Calculated properties

| formula | space group | case | method | remark | surface energy [J/m²] |
|---|---|---|---|---|---|
| CoGeNiZn | F$\bar{4}$3m | (110) surface, thickness t = 4.0 Å | HSE06 | doubtful: it includes the strain energy of another functional's geometry | 1.13 |
| AlCoNb | Pnma | (100) surface, thickness t = 9.0 Å | r²SCAN | - | 2.54 |
| AlRh$_4$ | I4/m | (110) surface, thickness t = 8.4 Å | PET-OMAD-S (machine-learned potential) | - | 2.66 |
| La$_5$RuSn$_2$ | Pbam | (010) surface, thickness t = 12.5 Å | PET-OMat-S (machine-learned potential) | - | 0.72 |
| AsGa$_2$InN$_2$ | Imm2 | (100) surface, thickness t = 3.4 Å | MS-B86bl | doubtful: it includes the strain energy of another functional's geometry | 0.32 |
| Ni$_2$RuW | I4/mmm | (100) surface, thickness t = 5.4 Å | PBEsol | - | 3.27 |
| Zr3NO | R-3 | (0001) surface, 20.8 Å film | PBEsol | - | 1.82 |
| LuScO3 | P63/mmc | (11-20) surface, 5.3 Å film | r²SCAN | - | 1.58 |
| Ge$_2$NiPd | P2$_1$/m | (010) surface, thickness t = 7.0 Å | HISS | doubtful: it includes the strain energy of another functional's geometry | 1.44 |
| Mg5La4Y | P4/mmm | (110) surface, 11.0 Å film | PBEsol | - | 0.91 |
| Cd$_2$Hg$_3$Te$_5$ | Imm2 | (100) surface, thickness t = 9.2 Å | PBEsol+D3 | doubtful: it includes the strain energy of another functional's geometry | 0.40 |
| CsYSnCl6 | P312 | (11-20) surface, 10.8 Å film | HSE06 | doubtful: it includes the strain energy of another functional's geometry | 0.16 |
| AlPt$_5$ | Cmmm | (010) surface, thickness t = 17.5 Å | PET-MAD-S 1.6 (machine-learned potential) | - | 1.84 |
| Al$_2$Mg$_3$Zn$_9$ | Immm | (010) surface, thickness t = 9.5 Å | PBEsol | - | 1.09 |
| Mg$_4$Pt$_2$Y | P4$_2$/mnm | (001) surface, thickness t = 4.4 Å | r²SCAN | - | 1.11 |
| Mg2LaSnGe | I4mm | (100) surface, 6.6 Å film | PET-MAD-S 1.6 (machine-learned potential) | - | 1.16 |
| HfNb$_2$P | Cmcm | (010) surface, thickness t = 4.9 Å | HSE06 | doubtful: it includes the strain energy of another functional's geometry | 2.41 |
| RbSnCl3 | P21/m | (100) surface, 10.9 Å film | HISS | doubtful: it includes the strain energy of another functional's geometry | 0.09 |
| AuPSr | I$\bar{4}$m2 | (100) surface, thickness t = 6.4 Å | PBEsol | - | 1.00 |
| Ir$_5$MgMo$_4$ | P4/mmm | (110) surface, thickness t = 7.8 Å | HSE03 | doubtful: it includes the strain energy of another functional's geometry | 3.10 |
| Pb$_2$SrTe$_3$ | P$\bar{3}$m1 | (11$\bar{2}$0) surface, thickness t = 9.2 Å | SevenNet-l3i5 (machine-learned potential) | - | 0.29 |
| AgAu$_2$GaSc$_4$ | R$\bar{3}$m | (11$\bar{2}$0) surface, thickness t = 9.5 Å | PET-OMat-S (machine-learned potential) | - | 1.04 |
| PbSr$_3$Te$_4$ | P4/mmm | (110) surface, thickness t = 6.6 Å | PBEsol | - | 0.28 |
| CoCuNiTi | P4mm | (110) surface, thickness t = 4.2 Å | r²SCAN | doubtful: it includes the strain energy of another functional's geometry | 1.98 |